Simulation summary

At the BLYP level, intermetallic Zr$_{6}$RuRh (space group I4/mmm, No. 139) shows a density of states within about 0.2 eV of the Fermi level of 1.119 states/eV per atom.
According to MS0, intermetallic Co$_{2}$AlGa$_{2}$ (space group P$\bar{3}$m1, No. 164) (cell parameters taken from Co$_{2}$AlSi$_{2}$) has a density of states within about 0.2 eV of the Fermi level of 0.696 states/eV per atom.